Calculations on Cs2Li3InS4 [Ibam, no. 72] with r2SCAN meta-GGA yield a magnetic moment of 0.0 μB/atom.
With r2SCAN meta-GGA, we obtain for Sr3Ge2O7 [I4/mmm] a magnetic moment of 0.0 μB/atom.